{"formula": "AuNb2C", "sg": "No. 166", "case": "neutral vacancy on the gold sublattice, supercell of 28 atoms", "xc": "HISS", "DOS within ~0.4 eV of E_F [states/eV per atom]": 0.420}
{"formula": "Zn6Ca5Sr", "sg": "No. 65", "xc": "HSE06", "DOS within ~0.4 eV of E_F [states/eV per atom]": 0.555}
{"formula": "RhSr3N3", "sg": "No. 176", "case": "gallium substituting for rhodium, 1 out of 4", "xc": "r2SCAN", "DOS within ~0.4 eV of E_F [states/eV per atom]": 0.529}
{"formula": "AuRh3Y4", "sg": "No. 123", "case": "neutral gold on the rhodium site (site 1 of 2), supercell of 32 atoms", "xc": "r2SCAN", "DOS within ~0.4 eV of E_F [states/eV per atom]": 0.536}
{"formula": "NbIr", "sg": "Pmma", "case": "Mg substituting for Nb (site 2 of 2), 1 in 12", "xc": "HSEsol", "remark": "doubtful: this method may have relaxed the cell to another structure than the given one", "DOS within ~0.4 eV of E_F [states/eV per atom]": 0.414}
{"formula": "Al3Ta2Hf4C3", "sg": "No. 15", "case": "neutral vacancy on the aluminum sublattice (8-fold site), supercell of 24 atoms", "xc": "PBEsol", "DOS within ~0.4 eV of E_F [states/eV per atom]": 0.460}
{"formula": "TaTi4C5", "sg": "I4/m", "case": "F substituting for C (next to 2 Ta and 4 Ti), 1 in 15", "xc": "r²SCAN+SOC", "DOS within ~0.4 eV of E_F [states/eV per atom]": 0.241}
{"formula": "Al2ZnPtCa", "sg": "No. 107", "case": "neutral vacancy on the aluminum sublattice, supercell of 25 atoms", "xc": "r²SCAN+D3(BJ)-ATM", "DOS within ~0.4 eV of E_F [states/eV per atom]": 0.454}
{"formula": "Al3Ni13", "sg": "No. 38", "case": "zinc substituting for aluminum (next to 2 Al and 10 Ni), 1 out of 6", "xc": "PBEsol", "DOS within ~0.4 eV of E_F [states/eV per atom]": 1.427, "degree of spin polarisation around E_F [%]": -18.90, "largest atomic spin magnetic moment [Bohr magnetons]": 0.238}
{"formula": "VTi2Ge6", "sg": "No. 21", "xc": "vdW-DF3-opt2", "DOS within ~0.4 eV of E_F [states/eV per atom]": 0.432}
{"formula": "Al3Au4", "sg": "No. 69", "xc": "r2SCAN", "DOS within ~0.4 eV of E_F [states/eV per atom]": 0.184}
{"formula": "BaCo2P4", "sg": "I4/mmm", "xc": "OFR2", "DOS within ~0.4 eV of E_F [states/eV per atom]": 0.611}